Computed values

anatase TiO2 in #141, H(i)-Y(Ti), charge 0, atom: Y with 6 O at 2.11 to 2.29 Å, part of the defect
functional: r2SCAN ΔSCF
remark: such values missed their lab check, which had only other elements
Y 3d BE shift referenced to the yttrium-on-titanium defect with charge -1: 0.37 eV
initial-state Y 3d binding-energy shift with respect to the Y_Ti defect with charge -1: 0.33 eV
final-state relaxation contribution to the Y 3d BE shift (reference: Y on the Ti sublattice at charge -1): 0.04 eV

cubic Y2O3 in #206, v(O)-F(O), charge +1, atom: Y with 4 O at 2.22 to 2.30 Å and 1 F at 2.35 Å, 2.3 Å from the defect
functional: PBEsol ΔSCF on r2SCAN geometries
remark: such values missed their lab check, which had only other elements
Y 3d binding energy shift with respect to the corresponding site in the pristine bulk: 0.15 eV
Y 3d core-level shift with respect to the site-averaged pristine bulk value: 0.12 eV

ZrHfO4 in #7, v(O)-Y(Hf), polar orthorhombic phase, Hf and Zr in alternate (001) planes, charge +1, on the O site with 2 Hf at 2.04 to 2.13 Å and 1 Zr at 2.17 Å, atom: Y with 7 O at 2.18 to 2.89 Å, part of the defect
functional: r2SCAN ΔSCF
remark: such values missed their lab check, which had only other elements
Y 3d BE shift referenced to the yttrium-on-hafnium defect with charge -1: 0.80 eV
initial-state Y 3d binding-energy shift with respect to the Y_Hf defect with charge -1: 0.87 eV
final-state relaxation contribution to the Y 3d BE shift (reference: Y on the Hf sublattice at charge -1): -0.07 eV